DFT results

* monoclinic Li8TeSe3O16 in P2, neutral lithium vacancy defect (VLi) (site 5 of 5), 28-atom supercell: mTASK (remark: doubtful: the cell, or its vacuum, may be too small for this result) largest atomic spin magnetic moment 0.472 Bohr magnetons
* tetragonal CrGeO4 in I41md, (110)-oriented surface, 4.4 Å thick film: HSE06 largest atomic spin magnetic moment 1.748 Bohr magnetons
* beta-Mn3Al9Si: r2SCAN+rVV10 (remark: doubtful: the moment doesn't fit the electron count, so bands are partly filled on this k-mesh) largest atomic spin magnetic moment 1.984 Bohr magnetons
* K2H2VOF5 in C2/c: PBEsol largest atomic spin magnetic moment 1.576 Bohr magnetons
* tetragonal Cs2NiCl5 in I4mm, (100)-oriented surface, 10.8 Å thick film: HSE06 largest atomic spin magnetic moment 0.985 Bohr magnetons
* rhombohedral MnB2SnO6 in R-3: mTASK largest atomic spin magnetic moment 4.720 Bohr magnetons
* rhombohedral RbGdO2 in R-3m, (11-20)-oriented surface, 3.5 Å thick film: HSE06 largest atomic spin magnetic moment 6.873 Bohr magnetons
* tetragonal PuRu2Si2 in I4/mmm, (100)-oriented surface, 4.1 Å thick film: LDA (remark: doubtful: the result may have an error that comes from the set-up or the analysis) largest atomic spin magnetic moment 4.830 Bohr magnetons
* tetragonal dipotassium hexabromoosmate in I4/m: HSE06 largest atomic spin magnetic moment 1.636 Bohr magnetons
* tetragonal Pu4S3OF4 in I-42m: BEEF-vdW largest atomic spin magnetic moment 5.064 Bohr magnetons
* monoclinic CaMnF6 in C2/m, (010)-oriented surface, 14.3 Å thick film: LDA largest atomic spin magnetic moment 2.787 Bohr magnetons
* monoclinic Ni2VPO7 in Cm, palladium atom occupying a nickel lattice site (Pd_Ni), site fraction 1/6: r2SCAN largest atomic spin magnetic moment 1.685 Bohr magnetons